First-principles data

According to HSE12, tetragonal WMo9(110) (P4/mmm) (8.9 Å film) has a work function of 4.71 eV. At the r2SCAN level, tetragonal HfTiMoNi (P4mm) shows an energy of formation of -0.24 eV per atom. According to rigid-ion Morse (force field), monoclinic BaSr3Mg2Si4O14 (Cm) has a volume of 14.8 Å³ per atom. According to GAM, cubic MgTaIrZn(110) (F-43m) (13.3 Å film) has a work function of 4.21 eV. At the r2SCAN level, rhombohedral Pd2Ni3(10-11) (R-3m) (4.5 Å film) shows a mean distance to the nearest neighbour of 2.417 Å, a distance between the film's outermost nuclei of 3.421 Å and a shortest distance between two atoms of 2.367 Å. According to MACE-MPA-0 (machine-learned potential), tetragonal Ta2AuAl (P4/mmm) (remark: without LO-TO splitting) has a top optical phonon of 270 cm⁻¹. At the PBEsol level, Ni-site Cu in rhombohedral Li2NiO6I (R3) (1 in 4) (remark: doubtful: the cell isn't fully relaxed) shows a substitution energy of 0.87 eV. According to SCAN+rVV10, orthorhombic Sn2SeTe (Pmm2) has a calculated band gap of 0.00 eV. According to r2SCAN, orthorhombic Ba3TaN3 (Cmcm) has an energy of formation of -1.02 eV per atom. According to SG4, rhombohedral ScTi15Ni8 (R-3m) has a density of states within about 0.4 eV of the Fermi level of 1.397 states/eV per atom. At the GW (G0W0 from HSE06) level, cubic BAs (F-43m) shows a calculated band gap of 2.09 eV. As measured, it has a band gap of 1.81 eV (cubic). At the r2SCAN level, orthorhombic Y8TeSeS6 (Immm) shows a density of states within about 0.4 eV of the Fermi level of 0.352 states/eV per atom and an energy of mixing from Y4SeS3 and Y4TeS3 in the Cmmm structure of 2.068 meV/atom. At the SevenNet-l3i5 (machine-learned potential) level, monoclinic YLuHf4C3N3 (P2/m) shows a bulk modulus of 204 GPa. At the PBEsol level, AgAu3Hg4Se3S (P1) shows a hole mass (harmonic mean over directions) of 0.234 m_e and an energy of mixing from AgAu3Hg4S4 and AgAu3Hg4Se4 in the P-1 structure of 2.364 meV/atom. At the MS1 level, Ir2Co2PbGeO12 (P31m) shows a net moment of 0.00 μB per atom. At the TASK level, monoclinic Ge2PN3 (P2_1) shows a hole mass (harmonic mean over directions) of 0.558 m_e. According to optB88-vdW, N-site Se in hexagonal CrMo2CN2 (P-6m2) (1 in 8) (remark: doubtful) has a density of states within about 0.4 eV of the Fermi level of 0.500 states/eV per atom, a spin polarisation near the Fermi level of 8.55 %, a net spin moment of the cell of 0.825 μB and a largest spin moment on one atom of 2.584 μB. At the BEEF-vdW level, neutral antisite P on the Ga sublattice (site 2 of 4) in trigonal Ga4NP3 (P3m1) (32-atom cell, from the pure elements) shows a defect formation energy of 1.41 eV. At the LDA (VWN) level, Ti3Ta3GeSi2 (P-62m) shows a calculated band gap of 0.00 eV. At the HSE06 level, monoclinic B2Al8P2SbAs7 (Pm) (remark: doubtful: it includes the strain energy of another functional's geometry) shows an energy of mixing from BAl4PSb4 and BAl4PAs4 in the R3m structure of 30.43 meV/atom. At the WC level, tetragonal Pd8Au(100) (I4/mmm) (8.3 Å film) shows a density of states within about 0.2 eV of the Fermi level of 2.124 states/eV per atom. According to r2SCAN, Ti-site Ta in rhombohedral TiMo2Si2C5 (R3m) (1 in 4) has a lattice constant a of 3.174 Å, a lattice constant c of 40.79 Å, a mean distance from the doped site to its 4 nearest neighbours of 2.031 Å and a change in volume per atom of 0.546 %. According to optB88-vdW, a neutral Rh-on-La antisite in LaRhSn5 (P4/mmm) (28-atom cell, from the pure elements) (remark: doubtful: it includes the strain energy of another functional's geometry) has a defect formation energy of 2.21 eV. At the HSE06 level, neutral antisite Hf on the Nb sublattice in triclinic HfTa4Nb2C7 (P-1) (28-atom cell, from the pure elements) (remark: doubtful: it includes the strain energy of another functional's geometry) shows a defect formation energy of -0.87 eV.